According to r²SCAN+rVV10, BaLi2Te2 (P-3m1) has an E_f of -1.54 eV per atom.

According to r2SCAN, Re2W2ScC4 (01-13) (P-3m1) has an E_vac − EF of 3.97 eV.

At the r²SCAN+rVV10 level, AgRu2P3 (Cmc2_1) shows an E_f of -0.49 eV per atom.

At the r²SCAN+rVV10 level, CuCo3TaAs4 (Pm) (remark: the magnetic order is undecided) shows a magnetic moment per atom of 0.07 μB/atom.

According to r2SCAN, Sr2MgAlN3 (Cm) has a calculated density of 4.25 g cm⁻³, an energy relative to competing phases of 50 meV atom⁻¹ and a cohesion energy of 4.36 eV per atom.

At the r2SCAN level, the (121) surface of SrCr4N4 (I4/m) shows an E_vac − EF of 3.40 eV.

At the r²SCAN+rVV10 level, antimony arsenide (Pnma) shows a modulus of elasticity in shear of 19 GPa and a tensile modulus of 47 GPa.

At the r2SCAN level, SrRuO5 (Cc) (remark: the magnetic order is undecided) shows a magnetic moment per atom of 0.00 μB/atom.